| Formula | Space group | System | Theory | Remark | Highest zone-center phonon [cm-1] |
|---|---|---|---|---|---|
| trigonal Al3Ga3P2Sb4 | P3m1 | - | GAM | without LO-TO splitting | 409 |
| MAX-phase GaMo2C | - | [1-100] axis strained by +2%, remaining dimensions unchanged | PET-OMat-S (machine-learned potential) | without LO-TO splitting | 575 |